r²SCAN gives NbTa2CN2 (Cm, #8) a D(E) averaged from about 0.2 eV below to about 0.2 eV above EF of 0.455 states/eV per atom, a direction-averaged ωp of 3.961 eV and a directionally averaged resistivity–mean free path product of 13.12 10⁻¹⁶ Ω m².

GGA-PBEsol gives AlGa2P2As (P-3m1, #164) (P = 1.5 GPa) a V/N of 16.8 A^3/atom.

MACE-MPA-0 (machine-learned potential) predicts that Sr4CdPbP2As2 (Pm) has a lowest ω_opt(Γ) (< 0 if imaginary) of 30.61 cm^-1.

GGA-PBEsol predicts that MoBa3O6 (C2/m, #12) (+2% biaxial strain parallel to (010)) has a ΔE vs. the undeformed cell of 6.293 meV per atom and an average in-plane stress (σxx + σyy)/2 (tensile > 0) of 2.951 GPa.

MACE-MPA-0 (machine-learned potential) predicts that LiNbO3-type TiZnO3 (+1.5% biaxial strain parallel to (0001)) has a V/N of 10.8 A^3/atom.

PBEsol+D3(BJ) predicts that C5N4 (R3c, #161) has a V/N of 13.6 A^3/atom.

PET-MAD-S 1.6 (machine-learned potential) predicts that Ru2HfP2 (I4/mmm, #139) has a VRH shear modulus G of 92.18 GPa, a VRH Young's modulus of 240.3 GPa, an elastic stiffness constant C11 of 321.6 GPa, an elastic stiffness constant C12 of 121.5 GPa, an elastic stiffness constant C13 of 145.5 GPa and an elastic stiffness constant C33 of 376.6 GPa.

HSE06+D3(BJ) gives Au2Ag2TeSe (Cmm2, #35) a calculated energy gap of 0.72 eV.

GGA-PBEsol gives SnNb4C2P (P-6m2, #187) an elastic stiffness constant C44 of 130.8 GPa, a VRH Poisson's ratio of 0.271, a polycrystalline P-wave velocity of 6.629 km s⁻¹, a vt (polycrystal) of 3.713 km s⁻¹ and a θD^el of 505.2 K.

LDA predicts that Cr2VS6 (P-31m, #162) has a D(E) averaged from about 0.4 eV below to about 0.4 eV above EF of 0.710 states/eV per atom, a spin polarization near the Fermi level of 54.83 % and a largest atomic spin magnetic moment of 2.442 μ_B.

PET-OMat-S+D3(BJ) (machine-learned potential) predicts that AlGaIn2Sb2P2 (P1, #1) has a VRH shear modulus G of 30.01 GPa, a VRH Young's modulus of 76.85 GPa, a max. Γ phonon freq. (computed cell) of 421.1 cm^-1, a mixing enthalpy with respect to I-4 In2GaAlP4 and I-4 In2GaAlSb4 of 21.76 meV per atom, a VRH Poisson's ratio of 0.281 and a Vickers hardness (empirical model) of 4.531 GPa.

SevenNet-l3i5 (machine-learned potential) gives Mn4ZrTa (F-43m, #216) an E_f of -0.24 eV/atom.